Computed values

Task: estimate the r²SCAN on HSE06 geometries result for the complex formed by a Sn dopant on a Ga site and a vacant Ga site in wurtzite gallium nitride (charge -1, spin 1/2, about C1 symmetry, nucleus: Ga with 4 N at 1.95 Å, 3.48 Å from the atom with the most spin).
Answer: C_Q(⁶⁹Ga) 2.13 MHz and net unpaired spin inside the atomic Voronoi polyhedron -0.002 electrons

Q: What does ωB97M-V//ωB97X-D3(BJ) give for the gas-phase dissociation InH(OtBu)⁺ → InH + OtBu⁺ (rearranged) (remark: not checked against measurements)?
A: The energy of dissociation at 0 K is 1.08 eV.

Q: What does CCSD(T)//ωB97X-D3(BJ) give for electron-impact ion-pair formation from gas-phase MoCl₂(OH) giving MoCl(OH)⁺ and Cl⁻ (remark: not checked against measurements)?
A: The thermodynamic threshold energy at 0 K is 8.46 eV.

Task: estimate the HSE06 hybrid DFT result for the complex formed by a N dopant on an O site and a vacant O site in zircon-type hafnium silicate (charge 0, spin 1/2, about Cs symmetry, nucleus: N with 1 Si at 1.63 Å and 2 Hf at 2.11 Å, part of the defect, 1.63 Å from the atom with the most spin) (remark: this charge is never the stable one).
Answer: ¹⁴N isotropic hyperfine coupling constant 16.8 MHz, nitrogen-14 anisotropic hyperfine parameter (A∥ − a)/2 6.47 MHz, quadrupolar coupling constant C_Q for nitrogen-14 1.19 MHz, η_EFG 0.30, net unpaired spin inside the atomic Voronoi polyhedron 0.113 electrons and site-projected net spin of s character (PAW sphere) 0.007 electrons

Task: estimate the HSE06 on r²SCAN geometries result for an O atom (bonded to 4 In at 2.13 to 2.23 Å) in amorphous In-Ga-Zn-O (In:Ga:Zn = 2:2:1) (defect-free, quenched sample 5) (remark: such values missed their lab check; a learned potential made the glass).
Answer: nuclear quadrupole coupling constant C_Q of ¹⁷O 2.62 MHz

Q: What does r2SCAN meta-GGA give for an ordered alloy with Ga substituting for 1 of 4 In atoms in InP (indium phosphide) (F4̄3m, cubic) (neutral In3GaP4 cell of symmetry P-43m, in shear on (111) along [11-2], other stresses relaxed)?
A: The d(In–P) of the most stretched bond at shear strain γ = 38.5% is 2.661 Å, the d(In–P) of the most stretched bond at shear strain γ = 42% is 2.687 Å and the d(In–P) of the most stretched bond at shear strain γ = 45.5% is 2.731 Å.

Task: estimate the ωB97X-D3(BJ) result for the transition state of the gas-phase protolysis MoH2Cp2 + HCOOH → MoH2(HCOO)Cp + CpH (singlet path).
Answer: distance between the H and C atoms of the bond being made 1.13 Å and Mayer bond order of the incipient H···C bond 0.86

Q: What does r²SCAN+rVV10 give for a surface Mo atom (bonded to 10 Mo, and to C and Al of the adsorbate; 0.1 Å above the adsorbate-free surface's top heavy atom) beside reacted AlMe2Cl (split into C2H6Al (on Mo) and Cl (on Mo)) on bare Mo(110) (coverage 0.89 per nm²) (remark: other products may be lower)?
A: The shortest Mo-Mo bond distance is 2.62 Å, the longest Mo–Mo bond length is 3.21 Å, the Mo(surface)-C(adsorbate) bond distance is 2.51 Å and the Mo(surface)-Al(adsorbate) bond distance is 2.65 Å.